Computed values

According to HSE06, interstitial Ta in MgAl2O4 spinel (Fd-3m) (remark: a lower state may be missing; this method missed its lab check on levels) has a zero-phonon energy for hole capture at a centre of charge +3 of 3.59 eV, a relaxation energy for hole capture in charge state +3 of 1.31 eV, a mean energy of the phonons coupled to hole capture by a centre of charge +3 of 92 meV, a S (Huang–Rhys, lower bound) for h⁺ capture at q = +3 of 14.2, a classical nonradiative hole-trapping barrier (defect charge +3 before capture) of 0.99 eV and a peak photon energy emitted if hole capture by the +3 charge state is radiative of 2.28 eV. At the HSE06 level, Ba on the In site (BaIn) in InAl$_{3}$P$_{4}$ (P$\bar{4}$3m) (chemically ordered alloy) (remark: a charge may not be stable; not checked against measurements) shows a 0–0 transition energy for electron capture starting from charge state 0 of 1.42 eV, a Franck-Condon shift d$_{FC}$ for capture of an electron by a center of charge 0 of 0.22 eV, a mean phonon energy E$_{ph}$ for capture of an electron by the 0 charge state of 34 meV, a classical barrier for nonradiative electron capture in the 0 charge state of 1.64 eV, a free-to-bound emission peak (radiative electron capture, initial q = 0) of 1.20 eV and an emission linewidth at 300 K for electron capture by the 0 charge state of 0.27 eV. According to r2SCAN with HSE06 band edges, Re on the Zn site (ReZn) in Zn$_{2}$SnO$_{4}$ (P4$_{1}$22) (substitutional site 4a, coordination number 6 with O ligands, mean bond length at the site 2.13 Å) (remark: an unsure finite-size correction) has a 0–0 transition energy for electron capture starting from charge state +3 of 2.16 eV, a Franck-Condon shift d$_{FC}$ for capture of an electron by a center of charge +3 of 0.90 eV, a mean phonon energy E$_{ph}$ for capture of an electron by the +3 charge state of 71 meV, a lower bound on the HR factor for electron capture at charge +3 of 12.7, a classical barrier for nonradiative electron capture in the +3 charge state of 0.45 eV and an emission linewidth at 300 K for electron capture by the +3 charge state of 0.63 eV. According to r2SCAN with HSE06 band edges, a Ta substitutional (TaGe) in Ge (remark: an unsure finite-size correction; this method missed its lab check on levels) has a 0–0 transition energy for electron capture starting from charge state 0 of 0.45 eV. According to r2SCAN+rVV10 with HSE06 band edges, C on Al's site in Al4Sb3As (P-43m) (an ordered alloy) (remark: this method missed its lab check on levels) has a zero-phonon energy for hole capture at a centre of charge 0 of 0.75 eV, a relaxation energy for hole capture in charge state 0 of 0.11 eV, a mean energy of the phonons coupled to hole capture by a centre of charge 0 of 28 meV, a S (Huang–Rhys, lower bound) for h⁺ capture at q = 0 of 4.0, a classical nonradiative hole-trapping barrier (defect charge 0 before capture) of 0.91 eV and a PL FWHM (300 K, hole capture, initial charge 0) of 0.19 eV. According to HSE06, Fe on the Mg site (FeMg) in MgZnSe$_{2}$ (P$\bar{4}$m2) (chemically ordered alloy) (remark: this method missed its lab check on levels) has a 0–0 transition energy for electron capture starting from charge state +1 of 2.32 eV, a Franck-Condon shift d$_{FC}$ for capture of an electron by a center of charge +1 of 0.32 eV, a mean phonon energy E$_{ph}$ for capture of an electron by the +1 charge state of 27 meV, a lower bound on the HR factor for electron capture at charge +1 of 11.7, a classical barrier for nonradiative electron capture in the +1 charge state of 3.15 eV and a free-to-bound emission peak (radiative electron capture, initial q = +1) of 2.00 eV. At the r2SCAN with HSE06 band edges level, Fe on the Al site (FeAl) in Ga$_{3}$AlP$_{4}$ (P$\bar{4}$3m) (chemically ordered alloy) (remark: this method missed its lab check on levels) shows a 0–0 transition energy for electron capture starting from charge state 0 of 1.21 eV, a Franck-Condon shift d$_{FC}$ for capture of an electron by a center of charge 0 of 0.11 eV and an emission linewidth at 300 K for electron capture by the 0 charge state of 0.18 eV. At the HSE06 level, Ag on the Zn site (AgZn) in sphalerite (ZnS) (remark: a charge may not be stable; a lower state may be missing) shows a 0–0 transition energy for electron capture starting from charge state 0 of 2.71 eV, a Franck-Condon shift d$_{FC}$ for capture of an electron by a center of charge 0 of 0.23 eV, a mean phonon energy E$_{ph}$ for capture of an electron by the 0 charge state of 34 meV, a lower bound on the HR factor for electron capture at charge 0 of 6.8, a classical barrier for nonradiative electron capture in the 0 charge state of 6.60 eV and a free-to-bound emission peak (radiative electron capture, initial q = 0) of 2.47 eV.